According to r2SCAN+rVV10, triclinic C13H16Br2Zr [P-1, No. 2] has a mean Zr Bader volume of 13.0 Å³, a mean C Bader volume of 10.3 Å³, a mean H Bader volume of 6.6 Å³ and a mean Br Bader volume of 39.2 Å³.
According to r2SCAN meta-GGA, orthorhombic IrZnGe2 [Cmcm, No. 63] has an interband contribution to ε2 at 0.5 eV of 20, an interband contribution to ε2 at 0.75 eV of 16, an interband contribution to ε2 at 1 eV of 23, an interband contribution to ε2 at 1.25 eV of 24, an interband contribution to ε2 at 1.5 eV of 17 and an interband contribution to ε2 at 2 eV of 19.
According to HSE06 hybrid DFT, rhombohedral Cs2Pa(BO3)2 [R-3m, No. 166] has a calculated direct gap Eg^dir of 2.96 eV.
At the r2SCAN shifted to the HSE06 gap + spin-orbit coupling level, rhombohedral Li2PbGeBr6 [R3, No. 146] shows a refractive index for 589 nm light polarised normal to the c axis of 2.30 and a refractive index at 589 nm for light polarized along c of 2.27.
According to r2SCAN+rVV10, orthorhombic Cs2AuNbS4 [Fddd, No. 70] has a magnitude of the Nb quadrupole coupling constant of 20.7 MHz, a highest zero-field quadrupole resonance frequency of the Nb nuclei of 3.22 MHz, a Vzz(S) of 7.58 ×10²¹ V/m², an EFG asymmetry (S) of 0.42, a magnitude of the S quadrupole coupling constant of 12.7 MHz and a highest zero-field quadrupole resonance frequency of the S nuclei of 6.54 MHz.
According to r2SCAN meta-GGA, Rb2Zn2F7 [Cmmm] has a mean atomic volume of 16.2 Å³ per atom.
According to r2SCAN meta-GGA, orthorhombic Ba2LaInO5 [Cmc21, No. 36] has a r2SCAN-calculated gap in the absence of spin-orbit effects of 2.93 eV.
According to r2SCAN+rVV10, trigonal Nb3SIBr3Cl3 [P3m1, No. 156] has an electron density-of-states effective mass of 6.4 mₑ, an effective density of states in the conduction band at 300 K of 4.1e+20 cm^-3, a splitting between the lowest and second-lowest conduction bands of 0.71 eV, a hole effective mass mh* of 7.8 mₑ, a density-of-states mass md* for holes of 14 mₑ and a valence-band effective DOS at 300 K of 1.3e+21 cm^-3.
According to HSE06 hybrid DFT, Mn2PdI6 [P-31m] has a calculated band-gap energy of 1.58 eV.
According to HSE06 hybrid DFT, cubic SrRuO3 has a calculated bandgap Eg for a single spin orientation of 1.41 eV.
According to r2SCAN+U, triclinic K2Np3O8(SeO3)2 [P-1, No. 2] has a net spin moment of 0.05 μ_B/atom.
According to r2SCAN + spin-orbit coupling, PaOBr3 [C2/m] has a valence-band spin-splitting energy of 0.00 meV, a valence-band spin-splitting constant of 0.00 eV Å, a magnitude of the conduction-band spin splitting of 0.00 meV and a k-linear conduction-band spin-splitting coefficient of 0.00 eV Å.
According to r2SCAN+rVV10 shifted to the HSE06 gap, C8H6AgN3 [P21/c] has an optical absorption edge at 1 μm⁻¹ (direct transitions only) of 3.29 eV, a calculated onset energy in excess of the band gap Eg of 0.16 eV, an optical absorption edge at 10 μm⁻¹ (direct transitions only) of 3.36 eV, a direct-transition absorption coefficient α(589 nm) of 0.00 per μm and an ideal solar cell efficiency for a 0.5 μm thick absorber with direct absorption only of 2.2 %.
At the r2SCAN meta-GGA level, rhombohedral Y2MgPdO6 [R-3, No. 148] shows a mean Y Bader volume of 12.7 Å³, a mean Mg Bader volume of 4.4 Å³, a mean Pd Bader volume of 10.3 Å³ and a mean O Bader volume of 12.5 Å³.
According to HSE06 hybrid DFT, trigonal WMo2Te4Se2 [P3m1, No. 156] has a calculated band-gap energy of 0.49 eV.
At the r2SCAN+rVV10 level, triclinic C10H8Cl2F4Hg2O2 [P-1, No. 2] shows an energy above the convex hull of 314 meV/atom, a cohesion energy of 4.42 eV per atom, a density ρ of 3.44 g cm⁻³ and a SOC-corrected formation energy of -0.522 eV per atom.
At the r2SCAN + spin-orbit coupling level, tetragonal TaMn3Pt12 [P4/mmm, No. 123] shows a magnetocrystalline anisotropy K of -0.55 MJ/m³, a magnetocrystalline energy of -0.28 meV per magnetic atom and a μ₀M_spin of 0.67 T.
According to r2SCAN+rVV10 shifted to the HSE06 gap, monoclinic K3Ca2US6 [C2/m, No. 12] has a n(0) of 2.06, a high-frequency dielectric constant of 4.24, an optical constant n at 589 nm of 2.14, a Δn(λ → ∞) of 0.068, a Δn(589 nm) of 0.085 and an Abbe number (νd) of 17.
According to r2SCAN meta-GGA, orthorhombic La3Rh3Ga8 [Immm, No. 71] has an interband contribution to ε2 at 0.5 eV of 49, an interband contribution to ε2 at 0.75 eV of 41, an interband contribution to ε2 at 1 eV of 30, an interband contribution to ε2 at 1.25 eV of 28, an interband contribution to ε2 at 1.5 eV of 28 and an interband contribution to ε2 at 2 eV of 26.
According to r2SCAN meta-GGA, orthorhombic Fe4Ni3Pt [Pmma, No. 51] has an electronic density of states N(EF) with SO coupling of 0.68 per eV per atom and an E_coh with spin-orbit coupling of 4.79 eV per atom.
At the r2SCAN meta-GGA level, orthorhombic Ti5Mo2Rh [Pbam, No. 55] shows a net spin moment of 0.14 μ_B/atom.
At the r2SCAN meta-GGA level, hexagonal Ti4AuC2S [P-6m2, No. 187] shows an unscreened Drude plasma frequency ħω_p of 3.14 eV, a minimum unscreened plasma energy over polarizations of 2.56 eV, a lowest plasmon energy of 10.04 eV, a plasmonic figure of merit −ε′/ε″ at 633 nm of 0.19, a solar absorptivity of the opaque material of 44 % and a visible transmittance T_vis at a film thickness of 10 nm of 34 %.
According to r2SCAN meta-GGA, hexagonal Cu6InGe [P-6m2, No. 187] has a N(EF) of 0.29 per eV per atom.
At the r2SCAN meta-GGA level, hexagonal AuSc3N2 [P63/mmc, No. 194] shows a σ_abs/V for a small spherical nanoparticle in water at λ = 400–700 nm of 24 μm²/μm³ and a σ_abs/V for a small spherical nanoparticle in water at λ = 700–1350 nm of 7.5 μm²/μm³.
At the r2SCAN meta-GGA level, tetragonal V2CoPd [P4/mmm, No. 123] shows a net spin moment of 0.00 μ_B/atom.
At the r2SCAN meta-GGA level, cubic V6CrSn [Pm-3, No. 200] shows a color coordinate L* of 83, an a* of -1, a CIELAB b* of 4 and a chroma (C*ab) of 4.
According to r2SCAN meta-GGA, monoclinic La4PtO7 [C2/m, No. 12] has a me*[010] of 0.15 mₑ, an electron mass 6° off the a-axis of 2.6 mₑ and an electron mass 6° off the ab-plane normal of 30 mₑ.
According to r2SCAN+U, jimboite (Mn3(BO3)2) has a bulk modulus of 133 GPa.
According to r2SCAN+rVV10, triclinic MgP4O6Cl10 [P-1, No. 2] has a calculated direct gap Eg^dir of 4.34 eV.
According to r2SCAN meta-GGA, tetragonal MgTi2Pt2 [P4/mbm, No. 127] has an unscreened Drude plasma frequency ħω_p of 3.34 eV, a minimum unscreened plasma energy over polarizations of 2.29 eV, a lowest plasmon energy of 12.57 eV, a plasmonic figure of merit −ε′/ε″ at 633 nm of 0.03, a solar absorptivity of the opaque material of 41 % and a visible transmittance T_vis at a film thickness of 10 nm of 22 %.
According to r2SCAN+U shifted to the HSE06 gap, orthorhombic CaLaFeO4 [C2221, No. 20] has a n(0) of 2.10, a high-frequency dielectric constant of 4.40, an optical constant n at 589 nm of 2.16, a Δn(λ → ∞) of 0.010, a Δn(589 nm) of 0.006 and an Abbe number (νd) of 23.
At the r2SCAN meta-GGA level, TiNbMoGa [P4mm] shows a real permittivity ε′ at 633 nm of 8.8 and an imaginary relative permittivity (2nk) at 633 nm of 32.